DFT results

## Al3Co4Ge (Pmmm, #47), neutral Ge on the Al site (next to 6 Al and 8 Co), 32-atom simulation cell
r²SCAN results
average outward displacement of the defect's nearest neighbors: -0.001 Å
maximum host-atom displacement: 0.041 Å

## NbV2 (Fd-3m, #227), neutral Nb on the vanadium site, 24-atom simulation cell
r²SCAN results
average outward displacement of the defect's nearest neighbors: 0.059 Å
maximum host-atom displacement: 0.059 Å

## MgTe3Zn2 (Cmc21, #36), neutral Zn on the Mg site, 24-atom simulation cell
HSE06 results
average outward displacement of the defect's nearest neighbors: -0.090 Å
maximum host-atom displacement: 0.119 Å

## B2CaH16N4 (C2/m, #12), neutral B on the N site, 69-atom simulation cell
rVV10 results
average outward displacement of the defect's nearest neighbors: -0.023 Å
maximum host-atom displacement: 1.466 Å

## Al7Cu (P1, #1), neutral Al monovacancy (next to 10 Al and 2 Cu), 32-atom simulation cell
r²SCAN results
average outward displacement of the defect's nearest neighbors: -0.038 Å
maximum host-atom displacement: 0.255 Å

## Ga6AlAsSb6 (R3m), neutral Sb-on-Ga antisite (site 2 of 6), 42-atom cell
r²SCAN results
average outward displacement of the defect's nearest neighbors: 0.275 Å
maximum host-atom displacement: 0.328 Å

## CoPt2Al (P4/mmm), neutral Co vacancy, 32-atom cell
PBEsol results
average outward displacement of the defect's nearest neighbors: -0.019 Å
maximum host-atom displacement: 0.025 Å

## Sn3Ge9Si2 (P1), neutral Ge vacancy (site 2 of 9), 28-atom cell
r²SCAN results
average outward displacement of the defect's nearest neighbors: -0.439 Å
maximum host-atom displacement: 1.478 Å

## Co2Ga4Hf3 (P3, #143), neutral Ga monovacancy (9-fold site), 27-atom simulation cell
r²SCAN results
average outward displacement of the defect's nearest neighbors: -0.020 Å
maximum host-atom displacement: 0.055 Å

## As2BaLaPd2 (P-3m1, #164), neutral Ba monovacancy, 24-atom simulation cell
r²SCAN results
average outward displacement of the defect's nearest neighbors: -0.010 Å
maximum host-atom displacement: 0.047 Å

## Cu5Rh3 (R-3m, #166), neutral Cu monovacancy (site 1 of 3), 32-atom simulation cell
r²SCAN results
average outward displacement of the defect's nearest neighbors: -0.026 Å
maximum host-atom displacement: 0.031 Å

## RbCuCl3 (rubidium copper trichloride) (C2/c, #15), neutral Rb monovacancy, 40-atom simulation cell
r²SCAN results
average outward displacement of the defect's nearest neighbors: 0.035 Å
maximum host-atom displacement: 0.348 Å